Calculated properties

Crystal; Symmetry; System; Functional; Result
Zn5Pt6Zr; C2/m; V_Pt⁰ defect (next to 4 Pt, 7 Zn and 1 Zr), 36 atoms per supercell; DFT-r2SCAN; electronic density of states near the Fermi level (within about 0.4 eV) 0.269 states/eV per atom
Zn2CdS3(11-20) surface; R3m; 7.8 Å thick; DFT-PBEsol; computed direct gap Eg,dir 2.228 eV